Q: What does r2SCAN give for an In atom (bonded to 5 O at 2.10 to 2.27 Å) in glassy InGaZnO₄ (sample 3, generated by quenching, no defect introduced) (remark: such values missed their lab check, which had only other elements; a learned potential made the glass)?
A: The C_Q (e²qQ/h) of ¹¹⁵In is 93 MHz and the EFG asymmetry parameter η is 0.73.

Task: estimate the RPBE ΔSCF on r²SCAN+rVV10 geometries result for a C atom (bonded to 3 H and Al, and to Ti of the surface; one of 2 alike) of intact adsorbed AlMe2(OiPr) on bare C54-TiSi2(001) (coverage 0.64 per nm²) (remark: its lab check passed, but had no case like this; the thin slab distorts; the surface is metastable, as it has a lower form; a bond of the surface opens).
Answer: E_B(C 1s) (E_F = 0, calibrated to one experimental line) 284.07 eV

Task: estimate the r²SCAN + a Boltzmann size-effect model result for Mg₂Ni₃P (space group No. 166) (single-crystalline, (101̄1) top surface, I ∥ [011̄1̄], specularity parameter p = 0 at all surfaces) (remark: not checked against measurements; its bulk resistivity comes from a calculation that missed its lab check).
Answer: line resistivity at 295 K (5 nm CD, aspect ratio 1) 31.6 μΩ cm, line resistivity at 295 K (10 nm CD, aspect ratio 1) 23.7 μΩ cm and line resistivity at 295 K (20 nm CD, aspect ratio 1) 19.6 μΩ cm

Task: estimate the r²SCAN+rVV10 result for GaN (wurtzite), Be content 25% and Sn content 25% of cation sites (zero external stress, random alloy modelled by one Ga₂₄Be₁₂Sn₁₂N₄₈ SQS).
Answer: V per cation 22.43 Å³, lattice parameter ratio c/a 1.617 and mean dimensionless internal parameter, u 0.3781

Task: estimate the TASK on r²SCAN geometries result for Ge-substituted beta-Ga₂O₃ (C2/m, Ga-site fraction 1.67%, dopant concentration 6.3×10²⁰ cm⁻³) (periodically repeated neutral dopants, site with 4 O neighbors and point symmetry m, r2SCAN lattice constants of the pristine host, no SOC) (remark: the same calculation in HSE06 missed its lab check; another form is close in energy, and other methods may prefer it).
Answer: calculated electron-induced band gap change in the pristine host (jellium model, equal carrier density) -0.024 eV, upward shift of the absorption onset energy (pristine host, same electron density, uniform neutralising background) 0.761 eV, optical effective mass m*_opt of the dopant-free host with as many extra electrons and a uniform neutralizing background 0.405 m₀ and bare plasma energy of the jellium-doped host at the same electron density 1.47 eV

Q: What does transition-state theory on optB88-vdW//r²SCAN+rVV10 give for the reaction C5H13O2Si* + H2 → C5H14O2Si + H* at a full inhibitor layer of trimethoxy(propyl)silane (bound by Si(nPr)(OMe)3 + H* → SiC5H13O2* + CH4O; 2.8 per nm²) on amorphous SiO₂ surface with an OH density of 4.1 nm⁻² (1.45 nm² supercell, gas pressure 10 Pa) (remark: r2SCAN+rVV10 missed its lab check on layers' densities and losses; one patch of a glass that a learned potential made; the slab has a lower form)?
A: The common logarithm of the rate coefficient for the reverse process (per second) at 250 °C is 3.2 and the log10 of the reactive uptake coefficient at 250 °C is -28.5.

Q: What does r²SCAN on r²SCAN+rVV10 geometries give for a substrate-free Hf₀.₅Zr₀.₅O₂ film with a thickness of 6 cation layers, cut parallel to the (001) plane of the polar Pca21 crystal (polar axis along c, alternating Hf and Zr planes, 3 H₂O adsorbed on each surface and 1 H⁺ transferred from the positive to the negative surface per 26 Å² cell) (remark: not checked against measurements; some molecules are loosely bound and turn easily; sensitive to the arrangement of H)?
A: The vacuum level offset ΔE_vac (positive polar face minus negative polar face) is 0.93 eV.

Task: estimate the HISS result for interstitial O in amorphous Ga-Zn-O with an Ga/Zn atomic ratio of 5/1 (at a site where it rests at charge 0 as a peroxide ion, with O bonded to Zn at 2.05 Å, Ga at 2.11 Å, Ga at 2.34 Å, and O bonded to Ga at 1.83 Å) (remark: a learned potential made the glass; not checked against measurements, and a related check on crystals missed; a single hole may be bound too weakly; one site in one model).
Answer: (0/-) charge transition level below the CBM 1.63 eV, (-/2-) charge transition level below the CBM 2.43 eV, (0/-) charge transition level above the VBM 2.81 eV and (-/2-) charge transition level above the VBM 2.02 eV

Task: estimate the transition-state theory on HSE06-D3(BJ)//r²SCAN+rVV10 result for the etch step (*Ge)2(*GeH)GeH + MeOH(g) → (*Ge)2(*GeH)Ge(OCH3) + H2(g) (MeOH replacing H) on dimerized Ge(100)-(2×1) with one terminal Ge-H bond per dimer atom (cell area 1.28 nm²) (remark: r2SCAN+rVV10 missed its lab check on barriers).
Answer: log₁₀[r(1 Torr, 25 °C)/s⁻¹] for reaction from the gas phase (r per free site) -21.7, log₁₀[r(1 Torr, 250 °C)/s⁻¹] for reaction from the gas phase (r per free site) -11.6, log₁₀[r(1 Torr, 600 °C)/s⁻¹] for reaction from the gas phase (r per free site) -6.0, log₁₀[k(25 °C)/s⁻¹] for reaction from the adsorbed complex -16.4, log₁₀[k(250 °C)/s⁻¹] for reaction from the adsorbed complex -4.5 and log₁₀[k(600 °C)/s⁻¹] for reaction from the adsorbed complex 1.8

Q: What does PBEsol on HSE06 geometries give for As at the Hf position (As_Hf) in monoclinic HfO₂ (charge -2, spin 1/2, about C1 symmetry, nucleus: Hf with 7 O at 1.96 to 2.27 Å, 3.29 Å from the atom with the most spin) (remark: this charge is never the stable one)?
A: The net unpaired spin inside the atomic Voronoi polyhedron is 0.005 electrons.

Q: What does r²SCAN+rVV10 give for one Nb atom on a free-standing octahedral (1T) ZrS₂ monolayer missing one S atom from its upper face (as adsorbed, incident from above, supercell with 47 atoms in the sheet)?
A: The energy of the highest occupied state referenced to the atom-side vacuum level is -5.35 eV and the absolute LUMO level on the vacuum scale, atom side is -4.76 eV.

Task: estimate the RPBE//rev-vdW-DF2 result for atomic H adsorbed on Ru(0001) precovered with 1.3 C6H6 per nm² (1.59 nm² cell) (remark: the same calculation in rev-vdW-DF2 missed its lab check on clean surfaces).
Answer: reaction energy of formation from gaseous H₂ -0.43 eV

Q: What does r2SCAN give for an O atom (bonded to 2 In and 2 Zn; 3.07 Å from the defect) at an O vacancy (charge 0; the missing O was bonded to 2 In, 1 Ga and 1 Zn; nearest metals Ga at 1.5 Å, In at 1.9 Å, Zn at 2.0 Å, In at 2.6 Å and Ga at 3.0 Å) in non-crystalline In–Ga–Zn oxide with [In]:[Ga]:[Zn] = 3:1:2 (remark: such values missed their lab check; a learned potential made the glass)?
A: The oxygen-17 quadrupolar coupling C_Q is 2.02 MHz and the EFG asymmetry parameter η is 0.86.

Q: What does PBEsol + a Boltzmann-Landauer line model give for a polycrystalline CsCl-type IrAl interconnect with a 0.5 nm non-conducting liner (trench aspect ratio (depth:width) of 2, 295 K, walls fully diffuse, grain size = linewidth) (remark: not checked against measurements; some of the line model's inputs missed their lab checks; the grain boundaries' resistance may not be converged)?
A: The resistance per unit length for a 8 nm wide trench is 12600 Ω/μm, the resistance per unit length for a 10 nm wide trench is 6160 Ω/μm, the resistance per unit length for a 15 nm wide trench is 1730 Ω/μm, the resistance per unit length for a 20 nm wide trench is 720 Ω/μm and the resistance per unit length for a 50 nm wide trench is 48.0 Ω/μm.

Q: What does r2SCAN give for InGaZnO4 (R3m) with Ti on 25% of the Ga sites (3.1×10²¹ cm⁻³) (crystal with Ga and Zn in separate layers, periodic array of neutral dopants, at the undoped r2SCAN lattice, no spin-orbit coupling) (remark: not checked against measurements; dopant states pin the Fermi level, so the carrier count is an estimate)?
A: The Fermi level relative to the conduction band minimum in the rigid-band model of the undoped host with the same number of electrons is 1.442 eV and the D(E_F) for rigid bands of the pure host at matched electron density is 2.3e+21 per eV per cm³.

Q: What does r2SCAN give for an O atom (bonded to 4 Zn; 3.93 Å from the defect) at interstitial H (charge -1; as a hydroxyl; nearest metals Zn at 2.3 Å, Zn at 2.3 Å, Zn at 2.6 Å, Zn at 2.7 Å and Zn at 2.9 Å) in amorphous In-Zn-O with In:Zn = 1:5 (remark: not checked against measurements; a learned potential made the glass; it may ionize in a larger cell; metals trap two of the electrons, and in HSE06 such forms are almost never as stable as charge +1; without the cell's charged background, about 0.2 eV higher per unit of positive charge; with the core hole its sign may differ)?
A: The initial-state O 1s core-level binding energy shift relative to the O average in the defect-free film is 0.06 eV and the initial-state chemical shift of the O 1s XPS binding energy from the same atom's defect-free value is 0.07 eV.